CuS2Br6 [P-1], (001)-oriented surface by r2SCAN+rVV10 -> γ_surf 0.1 J/m2
Ag3PSe4 [Pmn2_1], (101)-oriented surface by r2SCAN+rVV10 -> γ_surf 0.4 J/m2
Hf4C2N [C2/m], (101)-oriented surface by r2SCAN -> γ_surf 2.2 J/m2
Li5PSe4Cl2 [Amm2], (100)-oriented surface by r2SCAN+rVV10 -> γ_surf 0.4 J/m2
ZnTi4N3 [Cmcm], (001) surface by r2SCAN -> γ_surf 1.6 J/m2
BaHfS3 [Pnma], (010) surface by r2SCAN+rVV10 (remark: may be polar) -> γ_surf 0.8 J/m2
Ru5TaSc4 [P4/mmm], (001)-oriented surface by r2SCAN -> γ_surf 2.2 J/m2
Al3ZnSc4 [R-3m], (0001)-oriented surface by r2SCAN -> γ_surf 1.6 J/m2